{"formula": "Ba3CaMg", "sg": "Cmcm", "xc": "r2SCAN", "volume [Å³/atom]": 51.7}
{"formula": "Sn4S5", "sg": "I4/m, tetragonal", "xc": "PBEsol", "volume [Å³/atom]": 23.8}
{"formula": "RhIr3", "sg": "Fmmm", "xc": "MACE-MPA-0 (machine-learned potential)", "volume [Å³/atom]": 14.3}
{"formula": "CoPtNi5", "sg": "R3m, rhombohedral", "xc": "PET-OMat-S (machine-learned potential)", "volume [Å³/atom]": 11.7}
{"formula": "SrRu2Ge2", "sg": "I4/mmm, tetragonal", "xc": "MACE-MPA-0 (machine-learned potential)", "volume [Å³/atom]": 20.1}
{"formula": "La4Y3ScO12", "sg": "P-1, triclinic", "xc": "PBEsol", "volume [Å³/atom]": 14.5}
{"formula": "Cu2ZnSiS2Se2", "sg": "P1, triclinic", "xc": "PBEsol", "remark": "doubtful: it relaxed to a cell whose proportions differ from the given one's by over 8%", "volume [Å³/atom]": 19.0}
{"formula": "NaLiInGaS4", "sg": "C2, monoclinic", "xc": "PET-OMAD-S (machine-learned potential)", "volume [Å³/atom]": 23.2}
{"formula": "Ta2CrWN2", "sg": "P4mm, tetragonal", "xc": "MACE-MPA-0 (machine-learned potential)", "volume [Å³/atom]": 11.7}
{"formula": "Sr2ScO3F", "sg": "P4/nmm, tetragonal", "xc": "HSE06", "volume [Å³/atom]": 15.1}
{"formula": "Ti3Fe5RuSi2Ge", "sg": "Cm, monoclinic", "xc": "PBEsol", "volume [Å³/atom]": 11.7}
{"formula": "Pd8Zn3P2", "sg": "Cmmm, orthorhombic", "xc": "PBEsol", "volume [Å³/atom]": 14.9}